Simulation summary

Q: What does r2SCAN+rVV10 give for Ba₅Sb₂P₂ (Cc, monoclinic)?
A: The direction-averaged hole mass m_h (harmonic mean) is 0.651 mₑ and the excess enthalpy over a mechanical mixture of Cmce Ba₅P₄ and Cmce Ba₅Sb₄ is 31.23 meV per atom.

Q: What does GGA-PBEsol give for RuCu (Pmma, orthorhombic)?
A: The B_0 is 235 GPa.

Task: estimate the r²SCAN result for ZnHfO₃ (R3c, rhombohedral) (+1.5% [1-100] uniaxial strain).
Answer: lowest zone-centre optic mode frequency (negative when imaginary) 77.76 1/cm, mean clamped-ion dielectric constant 4.392 and static refractive index n(0) averaged over directions 2.096

Q: What does HSE give for TiIrRhIn (I-4m2, tetragonal)?
A: The elastic-constant Debye temperature T_D is 384.0 K.